An O atom (bonded to 2 In and 1 Ga; 3.70 Å from the defect) at an O vacancy (charge 0; the missing O was bonded to 2 In and 1 Ga; nearest metals In at 1.9 Å, In at 2.0 Å, Ga at 2.9 Å, Zn at 3.9 Å and Zn at 4.0 Å) in low-density non-crystalline InGaZnO₄ (mass density 5.53 g/cm³) was studied in LAK on r²SCAN geometries (remark: such values missed their lab check; a learned potential made the glass), where its quadrupole coupling C_Q of ¹⁷O equals 4.71 MHz.